With r²SCAN, we obtain for N7Ti8 (P4_332) a shear modulus of 170 GPa and a Young's modulus E of 416 GPa.

With HSE, we obtain for ZnBe4Te4Se (R3m) a ΔEf of -0.58 eV/atom.

With r²SCAN, we obtain for AgAuO8Pd2Zn4 (Pmmm) (temperature: 300) a c-axis lattice thermal conductivity at 300 K from the Boltzmann transport equation with r2SCAN of 6.41 W/mK.

With Ziman's formula (on r2SCAN's electron-phonon coupling, with PBEsol's spin-orbit correction), we obtain for PTaV2 (Cmcm) a phonon-limited TCR at 300 K of 0.390 % per K.

Calculations on cadmium germanium nitride (I-42d) with r²SCAN yield an average volume per atom of 13.1 A^3/atom.

Calculations on HgFe2O4 (Fd-3m) with r2SCAN+U yield a ΔEf of -1.29 eV/atom.

Calculations on the (111) surface of fluorite-type CuAl2 (Fm-3m) with GGA-PBEsol yield a work function of 4.39 eV.

With r²SCAN, we obtain for the (11-20) As12CoFe18Ho5 surface (P-62m) (remark: perhaps lowered by a distortion) a γ_surf of 1.30 J m⁻².